According to HSE06, oxygen interstitial in low-density a-InGaZnO₄ with a density of 4.75 g cm⁻³ (at a site where it rests at charge 0 as a peroxide ion, with O bonded to Zn at 1.96 Å, Ga at 2.13 Å, and O bonded to Zn at 2.02 Å, In at 2.16 Å) (remark: a learned potential made the glass; not checked against measurements, and a related check on crystals missed; a single hole may be bound too weakly; one site in one model) has an E_CBM - E(0/-) of 1.07 eV, an E_CBM - E(-/2-) of 0.84 eV, an E(0/-) - E_VBM of 1.64 eV and an E(-/2-) - E_VBM of 1.87 eV.